compound, space group, theory, result
Al4 Au3 La2 Pd1, P-4m2, r²SCAN, "electrons per atom (filled shells, La 5d) 2.2; band centre from the Fermi level (filled shells, La 5d) -2.32 eV; electrons per atom (filled shells, La 4f) 0.1; band centre from the Fermi level (filled shells, La 4f) -1.96 eV; electrons per atom (filled shells, Pd 4d) 9.3; band centre from the Fermi level (filled shells, Pd 4d) -3.37 eV"
Hf4 S8 Sn1, R-3m, r²SCAN, mean Bader basin volume (Hf) 12.5 Å³; mean Bader basin volume (Sn) 22.2 Å³; mean Bader basin volume (S) 29.0 Å³
Dy1 Li1 Te2, P-3m1, r²SCAN+rVV10, mean Bader charge (Li) 0.90 e; mean Bader charge (Dy) 1.75 e; mean Bader charge (Te) -1.32 e
C10H12ClNO2, P-1, r²SCAN+rVV10, energy above hull 218 meV/atom; cohesive energy 4.74 eV/atom; density 1.46 g/cm³
KPaVO5, C2/c, r²SCAN, quadrupole coupling size (V) 6.98 MHz; highest NQR line (V) 1.42 MHz
Al9 Fe3 Y1, C2/m, r²SCAN, "electrons per atom (filled shells, Y 4d) 2.4; band centre from the Fermi level (filled shells, Y 4d) -2.58 eV; electrons per atom (filled shells, Fe 3d) 7.0; band centre from the Fermi level (filled shells, Fe 3d) -2.18 eV; electrons per atom (filled shells, Al 3p) 2.2; band centre from the Fermi level (filled shells, Al 3p) -3.99 eV"
SrPd2In2, Pnma, r²SCAN, energy of formation -0.7 eV per atom
HfPdPt6, P4/mmm, r²SCAN, elastic constant (C11) 382 GPa; elastic constant (C12) 155 GPa; elastic constant (C13) 206 GPa; elastic constant (C33) 338 GPa; elastic constant (C44) 107 GPa; elastic constant (C66) 64.5 GPa
Rb2LiCmI6, Fm-3m, HSE06, theoretical band gap 4.0 eV
In6 Ir1 S1 Se2, P1, r²SCAN+rVV10, states at Fermi level with spin-orbit coupling 0.25 per eV per atom
Mg6 Pd2 Pt1, P-3m1, r²SCAN, states at Fermi level with spin-orbit coupling 0.33 per eV per atom
As2 Cs3 O8 Sc1, P-3m1, r²SCAN, electron density of states mass 0.71 m_e; effective density of conduction states at 300 K 1.5e+19 per cm³; distance to the next conduction band 0.65 eV; hole mass 4.7 m_e; hole density of states mass 9.9 m_e; effective density of valence states at 300 K 7.8e+20 per cm³
Ge1 O12 P3 Ta1, R3c, r²SCAN, theoretical least direct gap slope with log volume 0.13 eV; hydrostatic bulk modulus 92.1 GPa
In1 Pd4 Y1, F-43m, r²SCAN, absorption of a small sphere in water (400 to 700 nm) 19 μm²/μm³; absorption of a small sphere in water (700 to 1350 nm) 4.5 μm²/μm³
Al3 Ge2 Rh1 Sc3, P-62m, r²SCAN, resistivity times mean free path along worst axis 32.0 ×10⁻¹⁶ Ω m²
La1 Pt4 Sn2, I4/mcm, r²SCAN, mean Bader charge (La) 1.66 e; mean Bader charge (Pt) -0.83 e; mean Bader charge (Sn) 0.82 e
Ru3 W1, Imm2, r²SCAN, energy of formation 0.0 eV per atom
Ag3 Al1 La6, P2_1/m, r²SCAN, mean Bader basin volume (La) 27.5 Å³; mean Bader basin volume (Ag) 32.1 Å³; mean Bader basin volume (Al) 34.3 Å³
rock-salt ZrAs, -, r²SCAN, interband ε2 (0.5 eV) 29; interband ε2 (0.75 eV) 14; interband ε2 (1 eV) 10; interband ε2 (1.25 eV) 8.7; interband ε2 (1.5 eV) 7.8; interband ε2 (2 eV) 8.4
Rb2PdPt2S4, Fmmm, r²SCAN+rVV10, energy of formation -0.8 eV per atom
Al1 Li1 O12 P4, Pbcn, r²SCAN, mean Bader charge (Li) 0.92 e; mean Bader charge (Al) 2.63 e; mean Bader charge (P) 3.90 e; mean Bader charge (O) -1.59 e
Heusler Au2CuAl, -, r²SCAN, permittivity at 633 nm (ε1) -9.5; permittivity at 633 nm (ε2) 5.8
In1 Mn1 Pt6, P4/mmm, r²SCAN, volume 16 Å³ per atom
C9H3FMn2O6, C2/c, r²SCAN+rVV10, "electrons per atom (filled shells, O 2p) 4.7; band centre from the valence band top (filled shells, O 2p) -4.94 eV; electrons per atom (filled shells, F 2p) 5.7; band centre from the valence band top (filled shells, F 2p) -5.71 eV"